Calculated properties

| crystal | space group | case | theory | remark | formation energy [eV] |
|---|---|---|---|---|---|
| CaMgAl | C2/m, No. 12 | neutral antisite Mg on the Al sublattice (Mg_Al), 36-atom cell, from the pure elements | vdW-DF-C09 | - | 0.34 |
| Cd4Hg3Se3Te4 | Cm, No. 8 | neutral Cd monovacancy (V_Cd) (site 3 of 4), 42-atom cell, from the pure elements | rev-vdW-DF2 | doubtful: it includes the strain energy of another functional's geometry | 2.56 |
| Pb4Cd2SnTe7 | Cm | neutral Cd-on-Pb antisite (site 2 of 4), 42-atom cell, from the pure elements | r²SCAN+rVV10+SOC | doubtful: it includes the strain energy of another functional's geometry | 0.14 |
| Pd6CuIn5 | C2/m | neutral Cu-on-In antisite (site 1 of 3), 24-atom cell, from the pure elements | DFT (PBEsol) | doubtful | 0.84 |
| Ti2Si3 | P6_3/mmc, No. 194 | neutral Si monovacancy (V_Si) (7-fold site), 40-atom cell, Si-rich | r²SCAN+rVV10 | - | 2.31 |
| YIrInGa4 | P4/mmm, No. 123 | neutral antisite In on the Ga sublattice (In_Ga), 28-atom cell, from the pure elements | MACE-MPA-0 (machine-learned potential) | - | 0.47 |
| HfTa3C4 | Cmmm, No. 65 | neutral C monovacancy (V_C) (next to 1 Hf and 5 Ta), 32-atom cell, from the pure elements | DFT (PBEsol) | - | 0.61 |
| Tl2CuAsO4 | P2_1, No. 4 | neutral Tl monovacancy (V_Tl) (3-fold site), 32-atom cell, from the pure elements | PET-OMat-S (machine-learned potential) | doubtful: it relaxed to a cell whose proportions differ from the given one's by over 8% | 1.42 |